Simulation summary

When NbVW2 (P2/m) (+2.4% uniaxial strain along [010]) is calculated with GGA-PBE, the maximum distance from W to its first-shell neighbors is 3.197 Å and the mean transverse strain ε_trans is -0.830 %.
When WTiNb2O8 (Pm) (-0.5% uniaxial strain along [001]) is calculated with GGA-PBEsol, the maximum distance from W to its first-shell neighbors is 2.046 Å and the mean transverse strain ε_trans is 0.206 %.
We ran rev-vdW-DF2 on orthorhombic TiMo2WTe8 (Pmm2, #25) (-1.5% (010) biaxial strain) and found that its maximum distance from W to its first-shell neighbors is 2.744 Å and its perpendicular strain ε⊥ along the (010) normal is 1.310 %.
We ran GGA-PBE on orthorhombic TiWO5 (Pmn21, #31) (-1% (001) biaxial strain) and found that its maximum distance from W to its first-shell neighbors is 2.138 Å and its perpendicular strain ε⊥ along the (001) normal is 0.855 %.
When orthorhombic ordered W0.75Mo0.25Se2 (Imm2, #44) (-0.5% (001) biaxial strain) is calculated with PBE+D3(BJ), the maximum distance from W to its first-shell neighbors is 2.537 Å and the perpendicular strain ε⊥ along the (001) normal is 0.131 %.
When monoclinic ordered W0.25Mo0.75O3 (Pm, #6) (+0.5% (001) biaxial strain) is calculated with rVV10, the maximum distance from W to its first-shell neighbors is 2.136 Å and the perpendicular strain ε⊥ along the (001) normal is -0.744 %.
When monoclinic ordered W0.25Mo0.75 (P2/m, #10) (under uniaxial strain of +2.4% in the [001] direction) is calculated with r2SCAN meta-GGA, the maximum distance from W to its first-shell neighbors is 2.787 Å and the mean transverse strain ε_trans is -0.686 %.
We ran r2SCAN meta-GGA on Ti2VWSi8 (C222) (-3% biaxial strain in the (001) plane) and found that its maximum distance from W to its first-shell neighbors is 2.699 Å and its perpendicular strain ε⊥ along the (001) normal is 1.118 %.